Simulation summary

Q: What does HSE06 on r²SCAN geometries give for an O atom (bonded to 1 In, 2 Ga and 1 Zn at 1.88 to 2.14 Å) in amorphous InGaZnO4 (defect-free, quenched sample 8) (remark: such values missed their lab check; a learned potential made the glass)?
A: The electric quadrupole coupling constant C_Q of the O-17 nucleus is -2.00 MHz.